[HISS] NaHSe [P21/m], +2.25% shear strain between [001] and [010]: calculated lowest direct band-gap energy E_dir = 3.995 eV, orientationally averaged effective hole mass (harmonic average) = 0.708 m_0, ΔE vs. the undeformed cell = 0.189 meV/atom, τ = 0.139 GPa
[r²SCAN+D3(BJ)] C17H22B10 [P-1, triclinic], at 1 GPa: calculated lowest direct band-gap energy E_dir = 2.143 eV
[mBJ] SnGe2SiO8 [Cmmm, orthorhombic], -1.6% uniaxial strain along [010]: calculated lowest direct band-gap energy E_dir = 3.700 eV
[M06-SX] Bi2Ge3O9 [P63/m]: calculated lowest direct band-gap energy E_dir = 4.883 eV